{"formula": "OH adsorbed on Si-terminated tetragonal WSi2(112) precovered with 14.5 O per nm²", "case": "1.24 nm² cell", "xc": "rev-vdW-DF2", "remark": "the surface itself rearranges; the layer rearranges into a higher form than its reference, and a lower one may exist; the layer has a lower arrangement that the search missed; may include a further rebuilding of the surface", "d_min(O–Si), adsorbate O to surface Si [Å]": 1.62, "internal O-H bond length of the adsorbate [Å]": 0.97}